With r²SCAN, we obtain for a neutral missing tin atom in orthorhombic SnZrS$_{3}$Se (Imm2) (pure-element reservoirs, 24-atom supercell) an energy of formation of 3.20 eV. Calculations on selenium substituting for sulfur (site 8 of 8) in triclinic TiZr$_{2}$HfS$_{8}$ (P1) (on 1 of 16 sublattice sites) with rVV10 (remark: doubtful: it relaxed to a cell whose proportions differ from the given one's by over 8%) yield an energy of substitution of 0.65 eV. Calculations on triclinic ordered Cd$_{0.625}$Hg$_{0.375}$O (P1) with rev-vdW-DF2 yield an average volume per atom of 14.4 Å³/atom. Calculations on trigonal GaMnInF$_{6}$ (P312) with OFR2 yield a calculated max. energy gap near E$_{F}$ of 2.399 eV and a calculated gap between the highest occupied and lowest unoccupied levels of 2.399 eV.